Calculated properties

Calculations on Y4Ta3NbO16 [C2] (on the lattice of Sc4Ta3NbO16) with r²SCAN yield a nearest-neighbor distance averaged over all atoms of 1.929 Å and an average distance from the Y site to its 6 nearest neighbors of 2.216 Å.
With r²SCAN, we obtain for Cd3ZnS3Te [P3m1] (+2% uniaxial deformation along [11-20], cell otherwise fixed) a nearest-neighbor distance averaged over all atoms of 2.517 Å, a min. Te–1NN distance of 2.760 Å and a longest Te–X distance (X = first-shell neighbor) of 2.833 Å.
With PBEsol, we obtain for Y2ScAlN4 [C2/m] (+2% uniaxial deformation along [010], cell otherwise fixed) a nearest-neighbor distance averaged over all atoms of 2.264 Å, a min. Y–1NN distance of 2.358 Å and a longest Y–X distance (X = first-shell neighbor) of 2.392 Å.
Calculations on Cd5S2Se3 [I4/mmm] (-3.6% uniaxial strain along [001], other dimensions held) with r²SCAN yield a nearest-neighbor distance averaged over all atoms of 2.658 Å, a min. Cd–1NN distance of 2.584 Å and a longest Cd–X distance (X = first-shell neighbor) of 2.805 Å.
With r²SCAN, we obtain for LaOsAl4 [Pmma] ((010)-plane biaxial strain: +2.4%, cell clamped out of plane) a nearest-neighbor distance averaged over all atoms of 2.656 Å, a min. Os–1NN distance of 2.418 Å and a longest Os–X distance (X = first-shell neighbor) of 2.658 Å.
Calculations on Sn3Cd3S2Te4 [Pm] (constrained to the Sn3Ge3S2Te4 lattice) with PBEsol yield a nearest-neighbor distance averaged over all atoms of 2.837 Å and an avg. 1NN shell distance (Cd site) of 2.928 Å.
With HSE06, we obtain for Ba2ZnBi2 [Cmc2_1] (constrained to the Ba2CdBi2 lattice) a nearest-neighbor distance averaged over all atoms of 3.182 Å and an average distance from the Zn site to its 4 nearest neighbors of 3.005 Å.
With r²SCAN, we obtain for silver dicyanamide (AgC2N3) [Pnma] ((001)-plane biaxial strain: +3%, cell clamped out of plane) a nearest-neighbor distance averaged over all atoms of 1.340 Å, a min. Ag–1NN distance of 2.069 Å and a longest Ag–X distance (X = first-shell neighbor) of 2.070 Å.